{"compound": "InGaAlP3", "space_group": "#156", "system": "point defect Si(P) (next to 1 Ga and 3 In), 1/12 substitution", "method": "DFT (PBE)", "remark": "doubtful: the moment doesn't fit the electron count, so bands are partly filled on this k-mesh", "total spin magnetic moment of the cell [μB]": 0.556, "largest atomic spin magnetic moment [μB]": 0.094}
{"compound": "CuCrS2", "space_group": "R3m", "system": "Sn substituting for Cr, 1 in 7", "method": "DFT (PBEsol)", "total spin magnetic moment of the cell [μB]": 17, "largest atomic spin magnetic moment [μB]": 2.739}
{"compound": "orthorhombic lanthanum dititanate", "space_group": "#36", "system": "point defect N(O) (site 2 of 7), 3.57% N doping", "method": "DFT-LDA", "total spin magnetic moment of the cell [μB]": 1, "largest atomic spin magnetic moment [μB]": 0.781}
{"compound": "alpha-silicon nitride", "space_group": "#159", "system": "point defect Ga(Si) (site 1 of 2), 1/12 substitution", "method": "PW91", "remark": "doubtful", "total spin magnetic moment of the cell [μB]": 0.497, "largest atomic spin magnetic moment [μB]": 0.053}
{"compound": "LaSi2NbO8", "space_group": "#119", "system": "point defect Fe(Si) (site 1 of 2), 1/8 substitution", "method": "DFT (PBE)", "total spin magnetic moment of the cell [μB]": 4, "largest atomic spin magnetic moment [μB]": 3.141}
{"compound": "orthorhombic perovskite calcium manganate", "system": "point defect N(O) (5-fold site), 8.33% N doping", "method": "r2SCAN meta-GGA", "remark": "not the ground state", "total spin magnetic moment of the cell [μB]": 11, "largest atomic spin magnetic moment [μB]": 2.810}
{"compound": "ordered Ga0.5Al0.5P", "space_group": "#156", "system": "point defect v(P)^{0} (next to 3 Al and 1 Ga), simulation box of 36 atoms", "method": "r2SCAN meta-GGA", "remark": "doubtful", "total spin magnetic moment of the cell [μB]": 0.250, "largest atomic spin magnetic moment [μB]": 0.095}
{"compound": "W2SSe3", "space_group": "P3m1", "system": "neutral W vacancy (next to 3 S and 3 Se), 24-atom cell", "method": "DFT (PBE)", "remark": "doubtful", "total spin magnetic moment of the cell [μB]": 0.376, "largest atomic spin magnetic moment [μB]": 0.085}
{"compound": "InAl5N6", "space_group": "Cm", "system": "neutral Al vacancy (site 4 of 5), 36-atom cell", "method": "DFT (PBEsol)", "remark": "doubtful: the cell isn't fully relaxed", "total spin magnetic moment of the cell [μB]": 2.885, "largest atomic spin magnetic moment [μB]": 0.418}
{"compound": "aluminum antimonide", "space_group": "#216", "system": "point defect v(Al)^{0}, simulation box of 32 atoms", "method": "r2SCAN+D4", "remark": "doubtful: the moment doesn't fit the electron count, so bands are partly filled on this k-mesh", "total spin magnetic moment of the cell [μB]": 1.889, "largest atomic spin magnetic moment [μB]": 0.143}
{"compound": "ordered AlP0.5As0.5", "space_group": "#160", "system": "point defect Se(P) (site 1 of 2), 1/8 substitution", "method": "r2SCAN meta-GGA", "remark": "doubtful", "total spin magnetic moment of the cell [μB]": 0.333, "largest atomic spin magnetic moment [μB]": 0.009}
{"compound": "ordered In0.5Ga0.5Te", "system": "point defect Pb(Ga) in a sheet, 1/9 substitution", "method": "DFT (PBE)", "remark": "doubtful", "total spin magnetic moment of the cell [μB]": 0.500, "largest atomic spin magnetic moment [μB]": 0.048}
{"compound": "chromium trifluoride", "space_group": "#167", "system": "point defect v(F)^{0}, simulation box of 32 atoms", "method": "r2SCAN meta-GGA", "total spin magnetic moment of the cell [μB]": 25, "largest atomic spin magnetic moment [μB]": 2.673}
{"compound": "wurtzite indium(III) nitride", "space_group": "#186", "system": "point defect C(N), 25% C doping", "method": "HSE06 hybrid DFT", "remark": "doubtful", "total spin magnetic moment of the cell [μB]": 0.206, "largest atomic spin magnetic moment [μB]": 0.106}
{"compound": "NbVO5", "space_group": "Cc", "system": "Cl substituting for O (site 5 of 5), 1 in 20", "method": "PBE+U", "total spin magnetic moment of the cell [μB]": 1, "largest atomic spin magnetic moment [μB]": 0.946}
{"compound": "GeSi2N4", "space_group": "#6", "system": "point defect C(N) (site 4 of 8), 12.5% C doping", "method": "LAK", "total spin magnetic moment of the cell [μB]": 1, "largest atomic spin magnetic moment [μB]": 0.401}
{"compound": "In3GaSe3S", "space_group": "#156", "system": "point defect Hg(Ga), 1/4 substitution", "method": "r2SCAN+D3(BJ)", "remark": "doubtful: the moment doesn't fit the electron count, so bands are partly filled on this k-mesh", "total spin magnetic moment of the cell [μB]": 0.556, "largest atomic spin magnetic moment [μB]": 0.036}
{"compound": "CdNiS2", "space_group": "#156", "system": "point defect Ga(Cd), 25% Ga doping", "method": "DFT (PBE)", "total spin magnetic moment of the cell [μB]": 4.591, "largest atomic spin magnetic moment [μB]": 0.844}
{"compound": "boron subarsenide", "space_group": "#166", "system": "point defect v(As)^{0}, simulation box of 56 atoms", "method": "revPBE", "total spin magnetic moment of the cell [μB]": 0.989, "largest atomic spin magnetic moment [μB]": 0.193}
{"compound": "Zr2GeSiO8", "space_group": "#82", "system": "point defect Ta(Zr) (site 1 of 2), 1/4 substitution", "method": "DFT (PBE)", "total spin magnetic moment of the cell [μB]": 1, "largest atomic spin magnetic moment [μB]": 0.687}
{"compound": "InGa3Se2S2", "space_group": "#156", "system": "point defect P(Se) (site 2 of 2), 1/8 substitution", "method": "DFT-LDA", "remark": "doubtful", "total spin magnetic moment of the cell [μB]": 0.002, "largest atomic spin magnetic moment [μB]": 0.000}
{"compound": "wurtzite boron phosphide", "system": "point defect B(P)^{0}, simulation box of 36 atoms", "method": "PBE+D3", "total spin magnetic moment of the cell [μB]": 0.000, "largest atomic spin magnetic moment [μB]": 0.000}
{"compound": "cubic STO", "space_group": "#221", "system": "point defect La(Sr), 25% La doping", "method": "r2SCAN meta-GGA", "remark": "doubtful: the moment doesn't fit the electron count, so bands are partly filled on this k-mesh", "total spin magnetic moment of the cell [μB]": 0.604, "largest atomic spin magnetic moment [μB]": 0.141}
{"compound": "rock-salt scandium mononitride", "space_group": "#225", "system": "point defect v(Sc)^{0}, simulation box of 32 atoms", "method": "DFT-LDA", "remark": "doubtful", "total spin magnetic moment of the cell [μB]": 1}